Simulation summary

We ran ωB97X-D3(BJ) on the transition state of the gas-phase insertion BBr3 + SiF2 → BBr2SiBrF2 (singlet path) and found that its B-Br distance (breaking bond) is 1.94 Å, its B-Br Mayer bond order (breaking bond) is 1.22, its B-Si distance (forming bond) is 2.68 Å, its B-Si Mayer bond order (forming bond) is 0.31, its Si-Br distance (forming bond) is 3.02 Å and its Si-Br Mayer bond order (forming bond) is 0.18.
When the entrance-channel complex of the gas-phase BBr<sub>3</sub> + CH<sub>3</sub>SH → BBr<sub>2</sub>SCH<sub>3</sub> + HBr protolysis (S = 0) is calculated with ωB97X-D3(BJ), the B-Br distance (bond that the reaction breaks) is 1.98 Å, the B-Br Mayer bond order (bond that the reaction breaks) is 1.20, the H-S distance (bond that the reaction breaks) is 1.35 Å, the H-S Mayer bond order (bond that the reaction breaks) is 0.93, the B-S distance (bond that the reaction forms) is 1.97 Å and the B-S Mayer bond order (bond that the reaction forms) is 0.83.